First-principles data

| crystal | symmetry | experiment | functional | result |
|---|---|---|---|---|
| Zr2CdAl | P4/mmm | - | r2SCAN | ρ 6.61 g cm⁻³; energy above the lowest-energy combination of other phases 17 meV atom⁻¹; E_coh per atom 4.35 eV atom⁻¹; density of states at the Fermi energy 0.71 per eV per atom |
| ordered Bi2Te0.5S2.5 | No. 11 | - | r2SCAN+rVV10 | ρ 6.80 g cm⁻³; energy above the lowest-energy combination of other phases 37 meV atom⁻¹; E_coh per atom 3.20 eV atom⁻¹ |
| La4Cu3O4S4 | No. 121 | - | r2SCAN | ρ 5.84 g cm⁻³; energy above the lowest-energy combination of other phases 11 meV atom⁻¹; E_coh per atom 5.76 eV atom⁻¹; density of states at the Fermi energy 0.43 per eV per atom |
| Li4Hf2Si3O12 | No. 167 | - | r2SCAN | ρ 4.41 g cm⁻³; energy above the lowest-energy combination of other phases 91 meV atom⁻¹; E_coh per atom 6.20 eV atom⁻¹ |
| monoclinic MgWO4 | - | density = 6.89 g/cm³ | r2SCAN | ρ 6.91 g cm⁻³; energy above the lowest-energy combination of other phases -99 meV atom⁻¹; E_coh per atom 6.15 eV atom⁻¹ |
| DyUN2 | No. 166 | - | r2SCAN | ρ 12.09 g cm⁻³; energy above the lowest-energy combination of other phases 12 meV atom⁻¹; density of states at the Fermi energy 0.38 per eV per atom |
| TiTaSe | No. 129 | - | r2SCAN+D4 | ρ 9.11 g cm⁻³; energy above the lowest-energy combination of other phases 13 meV atom⁻¹; density of states at the Fermi energy 0.55 per eV per atom |
| C-type Nd2O3 | - | density = 6.515 g/cm³ (cubic) | r2SCAN | ρ 6.47 g cm⁻³; energy above the lowest-energy combination of other phases -459 meV atom⁻¹ |
| Ge5Te6 | C2/m | - | r2SCAN | ρ 6.19 g cm⁻³; energy above the lowest-energy combination of other phases 73 meV atom⁻¹; E_coh per atom 2.99 eV atom⁻¹; density of states at the Fermi energy 0.56 per eV per atom |
| BeCdSi2P4 | No. 82 | - | r2SCAN | ρ 3.31 g cm⁻³; energy above the lowest-energy combination of other phases 47 meV atom⁻¹; E_coh per atom 3.80 eV atom⁻¹ |
| Ca2Pt3Ga | No. 166 | - | r2SCAN | ρ 11.00 g cm⁻³; energy above the lowest-energy combination of other phases -19 meV atom⁻¹; E_coh per atom 5.06 eV atom⁻¹; density of states at the Fermi energy 0.38 per eV per atom |
| LaOs4Ge6 | No. 121 | - | r2SCAN | ρ 11.17 g cm⁻³; energy above the lowest-energy combination of other phases 27 meV atom⁻¹; E_coh per atom 5.68 eV atom⁻¹; density of states at the Fermi energy 0.52 per eV per atom |
| Pd4Pt5Al4 | I4/m | - | r2SCAN | ρ 13.22 g cm⁻³; energy above the lowest-energy combination of other phases 31 meV atom⁻¹; E_coh per atom 5.36 eV atom⁻¹; density of states at the Fermi energy 0.35 per eV per atom |
| LaCuS2 | No. 14 | density = 5.29 g/cm³ (monoclinic, single crystal, directly measured density) | r2SCAN | ρ 5.33 g cm⁻³; energy above the lowest-energy combination of other phases 12 meV atom⁻¹; E_coh per atom 5.13 eV atom⁻¹ |
| SrAu2O4 | I41/a | - | r2SCAN+rVV10 | ρ 9.37 g cm⁻³; energy above the lowest-energy combination of other phases -218 meV atom⁻¹; E_coh per atom 4.28 eV atom⁻¹ |
| MgNiGe | No. 62 | - | OFR2 | ρ 5.85 g cm⁻³; density of states at the Fermi energy 0.40 per eV per atom |